Computed values

According to r2SCAN+rVV10, the etch step (*Si)2(*SiF)Si• + XeF2(g) → (*Si)2(*SiF)SiF + XeF(g) (the dangling bond taking F from XeF2) on F-terminated Si(100)-(2×1) (one F per dimer atom) (1.18 nm² surface cell) has a zero-point correction to the adsorption energy before reaction of 0.01 eV and a zero-point correction to the reaction energy (from the separated reactants to the separated products) of 0.00 eV.
At the r2SCAN+rVV10 level, the reaction AlCl3(g) → AlCl2* + Cl* (dissociative adsorption) at two neighbouring top atoms (bare C and bare C) on otherwise hydrogen-covered 4H-SiC(000-1) (0.98 nm² surface cell) shows a zero-point correction to the adsorption energy before reaction of 0.05 eV.
According to r2SCAN+rVV10, the etch step Cl2(g) → Cl (on 1 Hf and 1 O) + Cl (on 1 Hf) (Cl2 breaking its Cl-Cl bond) on clean (-111) facet of m-HfO₂ (1.31 nm² surface cell) has a zero-point correction to the adsorption energy before reaction of 0.03 eV and a zero-point correction to the reaction energy (from the separated reactants to the product) of 0.04 eV.
At the r2SCAN+rVV10 level, the reaction O-H* + SiMe3(OEt) → O-SiMe2(OEt)* + CH4 (first ligand exchange) on a-SiO₂ surface, OH coverage 4.1 nm⁻² (1.45 nm² surface cell) (remark: one patch of a glass that a learned potential made) shows a zero-point correction to the adsorption energy before reaction of 0.01 eV and a zero-point correction to the reaction energy (from the separated reactants to the separated products) of -0.04 eV.
At the r2SCAN+rVV10 level, the reaction N-H* + SiH2Cl2 → N-SiHCl2* + H2 (first ligand exchange) on β-phase Si₃N₄(0001) at coverages of 6.0 NH₂ nm⁻² and 6.0 NH nm⁻² (1.50 nm² supercell) shows a zero-point correction to the adsorption energy before reaction of 0.03 eV.